First-principles data

Calculations on LiAlSe2 (lithium aluminum diselenide) (Aem2) with SCAN (remark: doubtful) yield a hole effective mass (harmonic mean over directions) of 1.091 m₀.
With r2SCAN+D3(BJ), we obtain for C6H4S4 (P-1) a hole effective mass (harmonic mean over directions) of 2.550 m₀.